Computed values

crystal	space group	case	theory	remark	result
Pd2Nb	Immm	under uniaxial strain of +2% in the [100] direction	r2SCAN	-	distance from Pd to its farthest first-shell neighbor 2.888 Å; average lateral strain -0.664 %
Ni7Ge	Fm-3m	-	SCAN+rVV10	-	net magnetic moment μ 0.49 μB per atom
AlIr6Zr	P4/mmm	-	MACE-MPA-0 (machine-learned potential)	without LO-TO splitting	top zone-centre optical mode 233 cm⁻¹
ordered Pt3In0.5Al0.5	P4/mmm	-	PBEsol	-	lowest zone-center optical phonon frequency (negative if imaginary) 73.51 cm⁻¹
In6N5As	P31m	-	PBEsol	-	lowest zone-center optical phonon frequency (negative if imaginary) 70.07 cm⁻¹
ordered CaS0.5Se0.5	I-42d	-	PBEsol	-	shear modulus (VRH average) 5.38 GPa; Young's modulus (Voigt–Reuss–Hill average) 15.41 GPa; elastic stiffness c11 41.65 GPa; elastic stiffness c12 36.69 GPa; elastic stiffness c13 36.68 GPa
InScN2	P3m1	-	WC	-	calculated energy gap 0.67 eV
Pd7Ta	Fm-3m	-	EAM (force field)	-	lowest zone-center optical phonon frequency (negative if imaginary) 35.18 cm⁻¹